formula; space group; system; functional; remark; result
amorphous InGaZnO4 of low density (5.53 g/cm³); -; "O atom (bonded to 1 In, 1 Ga and 1 Zn; 2.40 Å from the defect) at an O vacancy holding one H (charge -1; as H on metal; the missing O was bonded to 3 In and 1 Ga; nearest metals Ga at 2.0 Å, In at 2.2 Å, In at 2.3 Å, In at 2.7 Å and In at 3.0 Å)"; r²SCAN; "such values missed their lab check; a learned potential made the glass; metals trap two of the electrons, and in HSE06 such forms are almost never as stable as charge +1"; "¹⁷O quadrupole coupling constant (C_Q) 3.78 MHz; asymmetry ηQ of the quadrupole coupling tensor 0.33"
abstraction reaction Ga(CH3)3 + CH3 → Ga(CH2)(CH3)2 + CH4 in the gas phase; -; -; transition-state theory with Eckart tunneling on PBE0-D3(BJ)//ωB97X-D3(BJ); -; "log10 of the bimolecular rate constant in cm³/(molecule·s) at 100 °C (high-pressure limit) -16.1; log10 of the bimolecular rate constant in cm³/(molecule·s) at 200 °C (high-pressure limit) -15.4; log10 of the bimolecular rate constant in cm³/(molecule·s) at 300 °C (high-pressure limit) -14.8; log10 of the bimolecular rate constant in cm³/(molecule·s) at 400 °C (high-pressure limit) -14.4"
gaseous Ga(iPrCp); -; -; ωB97M-V//PBE0-D3(BJ); -; ground-spin-state multiplicity 1
In-La co-doped wurtzite AlN with 4.17% In and 4.17% La on the cation sites; -; cell and ions relaxed to zero stress, single Al44In2La2N48 SQS cell; r2SCAN+rVV10; not checked against measurements; "a-axis lattice constant 3.158 Å; c-axis lattice parameter 5.059 Å"
polar o-HfO2 with 6.25% of the cations replaced by Ce; -; biaxially strained (-2%) (001) film, single Hf30Ce2O64 SQS, coherent polarization reversal, O-crossing path through Pbcm (cation planes traversed); PBEsol; not checked against measurements; "energy barrier for polarization reversal 140.0 meV per formula unit; reaction energy of polarization switching, E_final − E_initial, without dopant rearrangement -0.2 meV per formula unit; spontaneous polarisation along c, taken as half the switched charge 68.7 μC/cm2"
V_O–N complex near the a-SiO2/a-InGaZnO4 interface; -; 0.3 angstroms inside the SiO2 (amorphous) from interface 1; HSE06; "one site in one model; includes a wider rearrangement of the stack; this method missed its lab check"; "ε(+3/+1) − E_VBM, a-InGaZnO4 1.67 eV; ε(+1/-1) − E_VBM, a-InGaZnO4 2.10 eV"
hydrogenated amorphous silicon carbonitride (a-SiCN:H, 39 at.% H, Si36N22C28H54 cell); -; reaction Si-H + HBr → Si-Br + H2 of one molecule with one Si-H bond, one representative scissile bond of 1.49 Å, first coordination shells: 2 H and 2 C around the attacked Si, 1 Si around the leaving H; PBE0-D3(BJ) on r2SCAN+rVV10 geometries; the glass is a bond-switching model; "theoretical band gap at Γ of the host cell before the molecule is added 5.46 eV; theoretical reactant-state energy gap of the cell at the Gamma point (molecule alongside) 5.42 eV; theoretical Γ-point band gap of the cell at the transition state 3.86 eV; theoretical Γ-point band gap of the product supercell 5.46 eV"
H-transfer step from adsorbed CH3CO to the Ir(111) surface, CH3CO* → CH2CO* + H*; -; -; RPBE//rev-vdW-DF2; -; intrinsic activation energy of the surface step, from the adsorbed reactant 1.19 eV
the gas-phase dissociative electron attachment e⁻ + HfF4(SMe2) → HfF3(SMe2)⁻ (as loosely held pieces) + F; -; -; PBE0-D3(BJ)//ωB97X-D3(BJ); not checked against measurements; thermodynamic energy threshold E_thr at 0 K 6.13 eV
TiAl; No. 123; P interstitial, p(P2) = 1 bar, compound formation neglected; r2SCAN+rVV10 on rescaled r2SCAN geometries; "not checked against measurements; run without spin, though r2SCAN would give the crystal moments"; "log10 of the phosphorus solubility (atoms per host atom) at 100 °C -3.4; log10 of the phosphorus solubility (atoms per host atom) at 400 °C -4.3; log10 of the phosphorus solubility (atoms per host atom) at 800 °C -4.6"
a-HfO2 with an OH site density of 6.7 sites/nm²; -; "reaction O-H* + Hf(NMe2)4 → O-Hf(NMe2)3* + HNMe2 (Hf(NMe2)4 = tetrakis(dimethylamido)hafnium) at a full inhibitor layer of pivalic acid (bound by tBuCOOH + OH* → C5H9O2* + H2O; 3.3 per nm²), less one molecule per cell,, 1.19 nm² periodic slab model"; r2SCAN+rVV10; "not checked against measurements; one patch of a glass that a learned potential made"; "energy of the transition state with respect to the separated reactants -0.16 eV; ETS − EIS, with the adsorbed state as initial state (IS) 0.89 eV; inhibitor-induced shift in transition-state energy (inhibited minus uninhibited surface, each at its best site) 1.89 eV; energy change of reaction from isolated reactants to adsorbed products -0.70 eV; E(separated products) − E(separated reactants) -0.89 eV"
the gas-phase dissociative ionization e⁻ + OPh → Ph + O⁺ + 2 e⁻; -; parent molecule: phenoxyl radical; ωB97M-V//ωB97X-D3(BJ); "not checked against measurements; unsure, as CCSD(T) disagrees"; thermodynamic energy threshold E_thr at 0 K 19.29 eV
krypton–gold neutral-atom pair in isolation; -; lowest electronic state found, unrestricted calculation; scalar-relativistic r2SCAN; -; "⟨S^2⟩ at 1.4 Å separation 0.75; ⟨S^2⟩ at 1.5 Å separation 0.76; ⟨S^2⟩ at 1.6 Å separation 0.76; ⟨S^2⟩ at 1.8 Å separation 0.76; ⟨S^2⟩ at 2 Å separation 0.76; ⟨S^2⟩ at 2.2 Å separation 0.76"
reaction Ti(CH3CH(CH3)O)3N* → Ti(CH3CH(CH3)O)3* + N* on N/Ti-terminated TiN(100); -; -; harmonic transition-state theory on r2SCAN+rVV10//rev-vdW-DF2; "the same calculation in rev-vdW-DF2 missed its lab check on barriers; the saddle has no imaginary mode on a rigid slab"; "log10(kf/s⁻¹) at 200 °C -16.4; log10(kf/s⁻¹) at 300 °C -11.2; log10(kf/s⁻¹) at 400 °C -7.5"
amorphous indium gallium zinc oxide with an atomic ratio of In:Ga:Zn = 2:2:1; -; "O atom (bonded to 1 In, 1 Ga and 2 Zn; 3.49 Å from the defect) at interstitial H (charge +1; as a hydroxyl; nearest metals Zn at 2.3 Å, Zn at 2.5 Å, In at 2.7 Å, Ga at 2.9 Å and Ga at 3.0 Å)"; r²SCAN; "such values missed their lab check; a learned potential made the glass; includes a lasting rearrangement of the glass"; "¹⁷O quadrupole coupling constant (C_Q) -2.35 MHz; asymmetry ηQ of the quadrupole coupling tensor 0.35"
regular Si-O bond near the interface of Al2O3 on Si(001); -; 0.0 Å into the Si from interface 1, the upper (001) face of Si against Al2O3, total charge 0, reaction: Si-O + H2O → Si-OH + H-O; HSE06; "one path at one site in one model; the bonds that change differ from those named; not checked against measurements"; "activation energy of the forward reaction 2.15 eV; reverse barrier 0.94 eV; reaction energy, ΔE 1.21 eV"
gaseous Ir(chd)⁻; -; triplet, anion of: (1,3-cyclohexadiene)iridium; ωB97X-D3(BJ); -; zero-point energy correction 3.341 eV
phosphorus–cadmium neutral-atom pair in isolation; -; lowest electronic state found, unrestricted calculation; scalar-relativistic r2SCAN; -; "Nα − Nβ at R = 0.6 Å 1; Nα − Nβ at R = 0.7 Å 1; Nα − Nβ at R = 0.8 Å 1; Nα − Nβ at R = 0.9 Å 1; Nα − Nβ at R = 1 Å 1; Nα − Nβ at R = 1.1 Å 1"
amorphous indium gallium zinc oxide with an atomic ratio of In:Ga:Zn = 4:1:1; -; "In atom (bonded to 6 O; 3.61 Å from the defect) at an O vacancy holding one H (charge +1; as H on metal; the missing O was bonded to 2 In, 1 Ga and 1 Zn; nearest metals In at 2.1 Å, Ga at 2.1 Å, In at 2.2 Å, Zn at 2.4 Å and Zn at 3.4 Å)"; HSE06 on r2SCAN geometries; "such values missed their lab check, which had only other elements; a learned potential made the glass"; ¹¹⁵In quadrupolar coupling constant C_Q -284 MHz
bond-breaking step that turns adsorbed BBB into adsorbed B2 plus boron adatom on Al/Ni-terminated NiAl(110); -; -; r2SCAN+rVV10//rev-vdW-DF2; "the same calculation in rev-vdW-DF2 missed its lab check; the saddle has no imaginary mode on a rigid slab; the surface itself rearranges"; intrinsic activation energy of the surface step, from the adsorbed reactant 1.14 eV
(101)-oriented alpha-cristobalite SiO2 with 4.9 Q3 Si-OH surface sites per nm²; -; "band of the antisymmetric C-H stretch of CH3 bonded to N (the highest in wavenumber of 3 such; one mode per cell) at the reacting site after the step O-H* + Mo(NtBu)2(NMe2)2 → O-Mo(NtBu)2(NMe2)* + HNMe2, slab model with a cell area of 1.6 nm²"; PBEsol; "such values missed their lab check in r2SCAN+rVV10; the product may have lower forms"; harmonic frequency 3054 cm⁻¹
N on O's site in amorphous In-Ga-Zn oxide (In:Ga:Zn = 1:4:1); -; at an O site originally bonded to Ga at 1.81 Å, Ga at 1.91 Å, In at 2.12 Å, Fermi level at the conduction band minimum, against ½N2 and ½O2; HSE06; "a learned potential made the glass; not checked against measurements, and a related check on crystals missed; one site in one model"; "E^f (q = +1) 5.59 eV; E^f (q = -1) 3.46 eV"
gas-phase reaction As(NMe2)3 + NH3 → As(NH2)(NMe2)2 + HNMe2; -; -; transition-state theory on ωB97M-V//PBE0-D3(BJ); "not checked against measurements; the barrier from the reactants' complex may be much higher"; "log10 of the pseudo-first-order rate coefficient (s⁻¹) at 200 °C under 100 Pa of the co-reactant -13.0; log10 of the pseudo-first-order rate coefficient (s⁻¹) at 300 °C under 100 Pa of the co-reactant -10.4; log10 of the pseudo-first-order rate coefficient (s⁻¹) at 400 °C under 100 Pa of the co-reactant -8.4"
intermediate local minimum on the gas-phase silylation path from Rh(CH2CHCH2)(CO)2 + Si2H6 to Rh(SiH3)(CO)2 + SiH3CH2CHCH2; -; multiplicity 1, with Rh–C (breaking) and Rh–Si (forming) as its only reacting bonds; ωB97M-V//ωB97X-D3(BJ); not checked against measurements; enthalpy minus the summed enthalpies of the isolated reactants, all at 298 K -69.7 kJ mol⁻¹
2H-MoTe2; No. 194; Ge-on-Te substitution; r2SCAN+rVV10; -; number of unpaired electrons in the 0 charge state 0.0
H-transfer step from adsorbed CH3C(CH2)(CH3)NH2 to the Mo(110) surface, CH3C(CH2)(CH3)NH2* → CH3C(CH)(CH3)NH2* + H*; -; -; rev-vdW-DF2; not checked against measurements; energy of reaction with all species adsorbed separately -0.63 eV
WCl6 adsorbate on a bare m-ZrO2(-111) slab; -; intact molecule, surface coverage 0.75 nm^-2; r2SCAN+rVV10; "not checked against measurements; at best metastable, as a reacted form is lower in r2SCAN+rVV10; a bond of the surface opens"; adsorption energy (negative if bound) -1.76 eV
gas-phase ion-pair formation e⁻ + Si(OH)2(OEt) → Si(OH)(OEt)⁺ + OH⁻ + e⁻; -; -; PBE0-D3(BJ)//ωB97X-D3(BJ); not checked against measurements; thermodynamic energy threshold E_thr at 0 K 10.34 eV
gas-phase dissociative ionization e⁻ + Nb(NtBu)H3 → NbH3⁺ + NtBu + 2 e⁻; -; -; B2GP-PLYP-D3(BJ)//ωB97X-D3(BJ); not checked against measurements; thermodynamic energy threshold E_thr at 0 K 14.40 eV
gas-phase DI process e⁻ + RhH(PF3) → 2e⁻ + RhH⁺ + PF3; -; -; r2SCAN-D4//ωB97X-D3(BJ); not checked against measurements; thermodynamic energy threshold E_thr at 0 K 10.96 eV
CH2CHOH adsorbed on Ru(0001); -; -; detailed balance with unit sticking on r2SCAN+rVV10//rev-vdW-DF2; the same calculation in rev-vdW-DF2 missed its lab check on binding energies; "common logarithm of the desorption rate coefficient k_des in s⁻¹ at 200 °C -1.5; common logarithm of the desorption rate coefficient k_des in s⁻¹ at 300 °C 1.9; common logarithm of the desorption rate coefficient k_des in s⁻¹ at 400 °C 4.2"
Ru2Al3; No. 139; randomly distributed O interstitials, N_defects/N_sites = 3.0/100; PBEsol; -; "theoretical density 6.87 g cm⁻³; volume change relative to the perfect crystal with the same number of lattice sites (uncertainty at least 0.5 percentage points) 2.3 %"